Computed values

## Zn2Ru4Mn2Mo2TiSb [I4/mmm, #139]
r²SCAN results
energy above competing phases: 116 meV/atom
states at Fermi level: 0.49 per eV per atom

## SrC2 [P2]
GGA-PBEsol results
energy above competing phases: 128 meV/atom

## Li2MnC2O8 [P-1, #2]
r²SCAN+U results
energy above competing phases: 78 meV/atom

## BiRuO5H2 [Cc, #9]
r²SCAN results
energy above competing phases: 63 meV/atom

## GaCr3 [Pm-3n, #223]
r²SCAN results
energy above competing phases: 66 meV/atom

## Ga2BaGeTe5 [P-1, #2]
r²SCAN results
energy above competing phases: 42 meV/atom
cohesive energy: 3.26 eV/atom
states at Fermi level: 0.02 per eV per atom

## VScFe2O6 [R3, #146]
r²SCAN+U results
energy above competing phases: 30 meV/atom

## NbTiAg2S4 [P3, #143]
r²SCAN+rVV10 results
energy above competing phases: 14 meV/atom
states at Fermi level: 0.22 per eV per atom

## IrRuO3 [Pm, #6]
r²SCAN results
energy above competing phases: 70 meV/atom
cohesive energy: 5.33 eV/atom
states at Fermi level: 0.48 per eV per atom

## Fe6TaZr2 [P-3m1, #164]
r²SCAN results
energy above competing phases: 13 meV/atom
cohesive energy: 5.41 eV/atom
states at Fermi level: 0.69 per eV per atom

## vanadium(V) oxide arsenate (VAsO5) [P1, #1]
r²SCAN results
energy above competing phases: 322 meV/atom

## Rh3Te8 [R-3]
r²SCAN results
energy above competing phases: -3 meV/atom

## MoBa2N2 [P63/m, #176]
r²SCAN results
energy above competing phases: 129 meV/atom
states at Fermi level: 0.34 per eV per atom

## AlRhZrO5 [P21/c]
r²SCAN results
energy above competing phases: 63 meV/atom
cohesive energy: 6.28 eV/atom

## Au5RbFr4 [I4/m, #87]
r²SCAN results
remark: with spin-orbit coupling
energy above competing phases: 88 meV/atom

## TaMgO [Cm, #8]
r²SCAN results
energy above competing phases: 52 meV/atom
cohesive energy: 6.10 eV/atom

## Be3Mo [Pm-3m, #221]
r²SCAN results
energy above competing phases: 42 meV/atom
states at Fermi level: 0.18 per eV per atom

## Mg3YN3 [P63/mmc, #194]
r²SCAN results
energy above competing phases: 51 meV/atom

## Mn3Ti3Ge2Si [P-62m, #189]
r²SCAN results
energy above competing phases: -16 meV/atom

## magnesium aluminium oxide (MgAl2O4) [R3m, #160]
r²SCAN results
energy above competing phases: 171 meV/atom

## NiBe3O [P-4m2]
r²SCAN results
energy above competing phases: 67 meV/atom
cohesive energy: 5.11 eV/atom
states at Fermi level: 0.19 per eV per atom

## NiN2O2F4 [C2/m, #12]
r²SCAN+rVV10 results
energy above competing phases: 27 meV/atom
cohesive energy: 3.74 eV/atom

## K8SrCaW4ReO20(AsO4) [P1]
HSE results
energy above competing phases: 23 meV/atom

## Mo3O5 [P21/c, #14]
r²SCAN+U results
energy above competing phases: 42 meV/atom
states at Fermi level: 0.04 per eV per atom

## Cr2V2O10BP [C2, #5]
r²SCAN results
energy above competing phases: 38 meV/atom

## Mo2Nb3C [C2/m, #12]
r²SCAN results
energy above competing phases: 36 meV/atom
states at Fermi level: 0.39 per eV per atom

## TiO(CO3) [P21/c]
r²SCAN+rVV10 results
energy above competing phases: 33 meV/atom

## Pd5Te3 [C2]
r²SCAN+rVV10 results
energy above competing phases: 40 meV/atom
cohesive energy: 4.05 eV/atom
states at Fermi level: 0.35 per eV per atom

## V3LaO6 [P21/c, #14]
r²SCAN+U results
energy above competing phases: 31 meV/atom

## MoPdBa2Te4 [P1, #1]
r²SCAN results
energy above competing phases: 66 meV/atom
cohesive energy: 4.03 eV/atom
states at Fermi level: 0.09 per eV per atom

## TiSc2Si [P42/n, #86]
r²SCAN results
energy above competing phases: 67 meV/atom
cohesive energy: 4.84 eV/atom
states at Fermi level: 0.85 per eV per atom

## Ir5Ni5Ba6Rb4O30 [R-3m, #166]
r²SCAN results
energy above competing phases: 34 meV/atom
cohesive energy: 4.79 eV/atom
states at Fermi level: 0.26 per eV per atom